{"formula": "AlN", "sg": "R-3m, rhombohedral", "case": "+0.8% biaxial strain in the (111) plane", "xc": "DFT-HSE06", "theoretical largest energy gap near the Fermi level [eV]": 5.823, "theoretical energy gap between occupied and unoccupied states [eV]": 5.823, "experiment": "unstrained AlN (wurtzite, P63mc): band gap = 6.2 eV (298 K)"}
{"formula": "W2S3Se", "sg": "P3m1, trigonal", "case": "neutral S monovacancy (V_S) (site 2 of 3), supercell of 24 atoms", "xc": "HSE06@PBE", "theoretical largest energy gap near the Fermi level [eV]": 1.086, "theoretical energy gap between occupied and unoccupied states [eV]": 1.086}